DFT results

r2SCAN predicts that cubic Co10GeB3 (Fm-3m) has an atomic volume of 9.8 Å³ per atom.